First-principles data

Crystal	Space group	Theory	Remark	Result
Ba3P2O	Pbam	r²SCAN+rVV10	-	modulus of hydrostatic compression 42.4 GPa
Ba2Zn3Ga4Sn intermetallic	P-4m2	r2SCAN	-	average QTAIM charge of Ba 1.21 e; average QTAIM charge of Zn -0.23 e; average QTAIM charge of Ga -0.35 e; average QTAIM charge of Sn -0.30 e
TlNi(CO3)2	R-3	r²SCAN+U	-	E_f -1.34 eV/atom
CuNi3Se8	C2/m	r2SCAN	-	net magnetization 0.00 μ_B/atom
nickel gold gallium oxide NiAu2GaO4	P-3m1	r²SCAN+U	-	net magnetization 0.00 μ_B/atom
Pr(ClO3)3·2H2O	P212121	r²SCAN+rVV10 shifted to the HSE06 gap	-	long-wavelength index of refraction 1.68; ε_inf 2.83; index of refraction at 589 nm 1.70; static electronic birefringence 0.094; birefringence at 589 nm 0.099; Abbe number 54
AgInHfS3	Cmcm	r2SCAN	-	ratio of bulk to shear moduli (K/G) 2.09; longitudinal wave velocity 3.83 km s⁻¹; vt 2.07 km s⁻¹; vm 2.31 km s⁻¹; Debye temp. 241 K; minimum lattice thermal conductivity 0.54 W/m-K
titanium niobium silicide Ti2NbSi	P4/mmm	r2SCAN	-	3d orbital population per Ti atom (occupied states) 2.9; DOS-weighted average of E − EF over occupied Ti 3d states -1.51 eV; 4d orbital population per Nb atom (occupied states) 4.6; DOS-weighted average of E − EF over occupied Nb 4d states -1.64 eV; 3p orbital population per Si atom (occupied states) 3.2; DOS-weighted average of E − EF over occupied Si 3p states -3.17 eV
ScZr4Ru5	P4/mmm	r2SCAN	metallic, and in good metals electrons carry most of the heat	ratio of bulk to shear moduli (K/G) 2.09; longitudinal wave velocity 5.80 km s⁻¹; vt 3.14 km s⁻¹; vm 3.50 km s⁻¹; Debye temp. 404 K; minimum lattice thermal conductivity 1.0 W/m-K
(C4H4N2)(C4H4O4)	P-1	r²SCAN+rVV10	-	VB1–VB2 splitting 0.00 eV
strontium tin iridium oxide Sr2SnIrO6	P21/c	HSE06	-	calculated E_gap 1.57 eV
Sc6AsSe5	C2/m	r2SCAN	-	PDOS(EF) of scandium 3d orbitals per eV per atom of Sc 0.87; PDOS(EF) of arsenic 4s orbitals per eV per atom of As 0.003; PDOS(EF) of arsenic 4p orbitals per eV per atom of As 0.039; PDOS(EF) of selenium 4p orbitals per eV per atom of Se 0.057
barium iron oxide Ba2Fe6O11	Pnnm	r²SCAN+U	-	NN Fe–O separation 1.85 angstrom; NN Ba–O separation 2.64 angstrom
Heusler Ni2ZrGa	Fm-3m	r2SCAN	-	4p orbital population per Ga atom (occupied states) 2.7; DOS-weighted average of E − EF over occupied Ga 4p states -3.40 eV
SrP5	P21/m	r2SCAN	-	EFG tensor eigenvalue Vzz for Sr -5.16 ×10²¹ V/m²; quadrupole asymmetry parameter for strontium 0.14; absolute value of the nuclear quadrupole coupling constant of strontium 38.1 MHz; highest ν_NQR(Sr) 6.34 MHz
Cr3FePd12	P4/mmm	r2SCAN	metallic, and in good metals electrons carry most of the heat	ratio of bulk to shear moduli (K/G) 2.81; longitudinal wave velocity 4.89 km s⁻¹; vt 2.41 km s⁻¹; vm 2.70 km s⁻¹; Debye temp. 329 K; minimum lattice thermal conductivity 0.90 W/m-K